Crystal & Space group & Case & Method & Heat of solution of Ne on N's site [eV] & Heat of solution of Ne on N's site at saturation [eV] & Change of volume by one atom of Ne on N's site [Å³] \\
\hline
Hf2InN & P63/mmc & dilute solid solution of neon & r²SCAN & 6.36 & 6.36 & 15.1 \\
AlTi3N4 & Pm-3m & dilute solid solution of neon & r²SCAN & 4.95 & 4.95 & 9.7 \\